Simulation summary

Task: estimate the r2SCAN result for S solute atom at the [001] symmetric tilt Σ5 (310) grain boundary in face-centred cubic Au (most stable site, one solute atom per 0.54 nm²).
Answer: shortest S-Au distance from the solute 2.44 Å, Bader charge of the sulfur solute -0.34 e and Voronoi cell volume of the S solute 19.2 Å³